DFT results

Zr5InSi3 (space group P63/mcm)
functional: DFT-r2SCAN
stiffness matrix element C11: 192 GPa
stiffness matrix element C12: 116 GPa
stiffness matrix element C13: 73.0 GPa
stiffness matrix element C33: 217 GPa
stiffness matrix element C44: 44.9 GPa